Simulation summary

Compound	Symmetry	Case	Theory	Remark	Result
cyclo[C(CH3)(SiCl2)CHCHCHCH]* → MeCp* + SiCl2* on Si-terminated PtSi(011) (b < a < c)	-	-	harmonic transition-state theory on rev-vdW-DF2	this method missed its lab check on barriers; a much lower path may exist	log10 kf(200 °C) in s⁻¹ -1.4; log10 kf(300 °C) in s⁻¹ 1.4; log10 kf(400 °C) in s⁻¹ 3.3; log10 of the reverse rate coefficient in s⁻¹ per surface site at 300 °C, for unit coverages of the reacting species 3.5
decomposition of surface-bound BNB to surface-bound BN and boron adatom on Mo(321)	-	-	r2SCAN+rVV10//rev-vdW-DF2	not checked against measurements	reaction energy relative to isolated adsorbed species, without coadsorbate interactions -0.70 eV
Cl-adsorbed Si(100) (θ = 6.8 Cl/nm², clean starting surface: p(2×2), buckled dimers)	-	lateral cell area of 1.18 nm²	r2SCAN+rVV10	this method missed its lab check on level shifts	highest occupied state of the slab relative to the vacuum level -6.19 eV; vacuum-aligned CBM energy of the slab -4.91 eV
Pca2_1 ZrO2:(Y,Ti) with 12.5% Y and 6.25% Ti on the cation sublattice and 3.12% charge-compensating V_O on the O sublattice	-	unstressed, one Zr26Y4Ti2O62 SQS, +P to −P along the lowest unconstrained path located, 32 f.u. switched	LDA	not checked against measurements; the polar phase is strongly distorted	energy barrier for polarization reversal 56.4 meV per formula unit
m-zirconium oxide	-	sulfur on the oxygen site, O site in a shell of 3 Zr, mean radius 2.09 Å, charge states +3 and +2 with net moments of 1 μB and 0 μB respectively, the +2 state being metastable	r²SCAN	it has rearranged away from the named sites; one charge is never the lowest (negative U); the host also self-traps holes; such barriers missed their lab check, and real ones can be far lower	classical barrier for hole capture at charge state +2 (configuration-coordinate diagram) 0.05 eV; Marcus barrier for valence-band hole capture by the +2 charge state 0.06 eV
H-passivated AlN(000-1)	-	reaction Ga(CH3)3(g) + H* → Ga(CH3)2* + CH4(g) (exchange with a surface group; the molecule's C atom bonds to the surface group's H atom, and the rest of the molecule stays on the surface) at a surface N atom, 75% H coverage of the top-layer atoms, lateral cell area 1.00 nm²	ωB97M-V//r2SCAN+rVV10	not checked against measurements; includes a rearrangement after desorption	E_des (product) -0.07 eV
trisilicon tetranitride (Si3N4)	-	primary knock-on silicon atom, β-Si3N4 lattice, 182 atoms, T = 0 K, one run, 22.6 eV primary knock-on atom with 4 bonds to N, launched about 3° from directly towards one bond partner, at 3° to the vector to a bonded neighbour and 90° to c, aimed to pass 0.1 Å from the N atom 1.7 Å ahead	r²SCAN	not checked against measurements	excess potential energy ΔE_pot over the pristine lattice at the trajectory's highest-energy snapshot 16.91 eV
an extra Cu atom in hydrogenated amorphous silicon, with 10% H	-	charge 0, mean over cells	PBEsol on r2SCAN geometries	not checked against measurements; a learned potential made the glass; charge or spin leaves the guest in some cells; a saddle is unconfirmed	Em (10 Å, from lowest-energy site) 1.10 eV
an isolated pair of neutral Cl and Xe atoms	-	lowest electronic state found	scalar-relativistic r2SCAN	-	gap from the lowest to the next electron configuration found with the atoms 0.8 Å apart 0.34 eV; gap from the lowest to the next electron configuration found with the atoms 0.9 Å apart 0.16 eV; gap from the lowest to the next electron configuration found with the atoms 1.2 Å apart 0.09 eV; gap from the lowest to the next electron configuration found with the atoms 1.3 Å apart 0.67 eV
(110) surface of ZnF2	-	reaction Zn(HCOO)* + F* → Zn vacancy + ZnF(HCOO)(g) at a top Zn atom (originally bonded to 5 F), lateral cell area of 1.65 nm²	rev-vdW-DF2//r2SCAN+rVV10	not checked against measurements	etch product desorption energy 3.50 eV
gaseous MoCl(OEt)	-	name: chloro(ethoxo)molybdenum	ωB97M-V//ωB97X-D3(BJ)	-	ΔE(quintet → triplet) excluding zero-point energy 0.42 eV
wurtzite Al0.75Sc0.25N with B on 8.33% of the cation sites	-	(0001) film at -3% biaxial strain, one quasi-random Al32Sc12B4N48 cell, lowest unconstrained path found for polarization reversal in 48 formula units	LDA	not checked against measurements	energy barrier for polarization reversal 44.4 meV per formula unit
a-InGaZnO4 (low density, 4.75 g/cc)	-	H atom (neighbours Ga at 1.59 Å (which has 3 O), Ga at 2.18 Å (4 O), In at 2.37 Å (5 O); nearest O at 2.50 and 2.73 Å) at an O vacancy holding one H (charge -1; as H on metal; the missing O was bonded to 1 In, 2 Ga and 1 Zn; nearest metals Ga at 1.9 Å, Ga at 2.2 Å, In at 2.3 Å, Ga at 2.9 Å and Zn at 3.0 Å)	LAK on r2SCAN geometries	such values missed their lab check, which had only other elements; a learned potential made the glass; metals trap two of the electrons, and in HSE06 such forms are almost never as stable as charge +1	²H quadrupole coupling constant C_Q 0.079 MHz; quadrupolar asymmetry 0.23
an isolated pair of neutral Ti and Mn atoms	-	lowest electronic state found, head-on collision, by centre-of-mass energy	scalar-relativistic MP2	not checked against measurements; less sure, as one determinant describes the pair poorly; far from CCSD(T), as second order isn't enough	turning-point distance for a collision energy of 3 eV 1.235 Å
amorphous HfO2 with 6.7 OH per 100 Å² of surface	-	reaction O-H* + HfI4 → O-HfI3* + HI at a full inhibitor layer of ethanol (bound by EtOH + OH* → C2H5O* + H2O; 5.9 per nm²), supercell area 1.19 nm², p_gas = 10 Pa	transition-state theory on rev-vdW-DF2//r2SCAN+rVV10	not checked against measurements; a lower path may exist; an unconfirmed saddle; one patch of a glass that a learned potential made; with estimated vibrations	decadic logarithm of the rate coefficient in s⁻¹ for reaction out of the adsorbed state at 250 °C 2.4
clean Cu(111)	-	reaction aniline → NHPh* + H* (by N-H scission), supercell area 0.88 nm², p_gas = 10 Pa	transition-state theory on r2SCAN+rVV10	this method missed its lab check on sticking probabilities; assumes that the H is carried off	common logarithm of the net per-site reaction rate in s⁻¹ at 150 °C, competition from other reactions ignored 0.3; common logarithm of the net per-site reaction rate in s⁻¹ at 250 °C, competition from other reactions ignored 0.4; common logarithm of the net per-site reaction rate in s⁻¹ at 350 °C, competition from other reactions ignored 0.3; common logarithm of the net per-site reaction rate in s⁻¹ at 450 °C, competition from other reactions ignored 0.3
adatom on Ru(0001)	-	reaction Ru* + HCOOH(g) → Ru(HCOO)* + 0.5 H2(g) at the added Ru atom (originally bonded to 3 Ru), lateral cell area of 1.57 nm²	rev-vdW-DF2//r2SCAN+rVV10	not checked against measurements; its electronic state is in doubt	reaction energy of ligand uptake -1.38 eV
oxidation by aqueous HO2⁻ of the Si-Si bond at a (100)-like Si(OH)F-Si edge site of the H-terminated Si10 cage model of silicon	-	3 more waters included explicitly, 1 mol dm⁻³ etchant, oxidation proceeds stepwise	PBE0-D3(BJ)/SMD//B3LYP-D4	this method missed its lab check; the change with temperature is unreliable; rough, as its top isn't a saddle	log₁₀(k_TST/s⁻¹) per bond (80 °C, [etchant] = 1 M) 5.9
free pair of neutral copper and krypton atoms	-	energy: CM frame, scattering: classical, potential: repulsive part, state: lowest found	scalar-relativistic PBE0	not checked against measurements	diffusion cross-section Q⁽¹⁾ at E = 100 eV 3.78 Å²; diffusion cross-section Q⁽¹⁾ at E = 300 eV 2.37 Å²; diffusion cross-section Q⁽¹⁾ at E = 1000 eV 1.35 Å²; diffusion cross-section Q⁽¹⁾ at E = 3000 eV 0.692 Å²
aqueous-phase reaction H2O + Si(OH)3(N(CH3)2) → CH3(NHCH3) + Si(OH)4	-	in pure water, 1 M undissociated molecules, continuum solvation only	ωB97M-V/SMD//B3LYP-D4	checked against only a few measurements	ΔrG(25 °C) -62.7 kJ mol⁻¹; reaction electronic energy -49.9 kJ mol⁻¹
α-aluminium oxide	R-3c, rhombohedral	interstitial oxygen, charge +2, spin 1, about C1 symmetry, nucleus: Al with 6 O at 1.77 to 1.94 Å, 1.87 Å from the atom with the most spin	r2SCAN on HSE06 geometries	a lower, rearranged state exists; the ground state is unsure	net spin within the atom's Voronoi cell 0.000 electrons
Ge substitutional at the Sn site of freestanding single-layer 1T-SnS2	-	-	HSE06	a lower bound, as the guest's own compounds aren't counted; not checked against measurements	defect formation energy in the neutral charge state, Sn-rich limit, bulk diamond-cubic Ge as the Ge reservoir 0.81 eV; defect formation energy in the neutral charge state, S-rich limit, bulk diamond-cubic Ge as the Ge reservoir -0.55 eV
free pair of neutral potassium and iridium atoms	-	energy: CM frame, scattering: classical, potential: repulsive part, state: lowest found	scalar-relativistic PBE0	not checked against measurements	diffusion cross-section Q⁽¹⁾ at E = 100 eV 4.14 Å²; diffusion cross-section Q⁽¹⁾ at E = 300 eV 2.65 Å²; diffusion cross-section Q⁽¹⁾ at E = 1000 eV 1.48 Å²; diffusion cross-section Q⁽¹⁾ at E = 3000 eV 0.772 Å²
the reaction SiCl3N(CH3)2* → N(CH3)2* + SiCl3* on Si-terminated CoSi2(111)	-	-	harmonic transition-state theory on RPBE//rev-vdW-DF2	only an estimate, as no saddle converged; the reactant is unbound in this method, so this means little	log10 kf(200 °C) in s⁻¹ -6.3; log10 kf(300 °C) in s⁻¹ -3.2; log10 kf(400 °C) in s⁻¹ -1.0